1. ScGaN2 (space group P4/mmm), on the lattice of ScInN2: PBEsol K0 112 GPa
2. Pd2Ni3 (space group R-3m, no. 166): EAM (force field) K0 147 GPa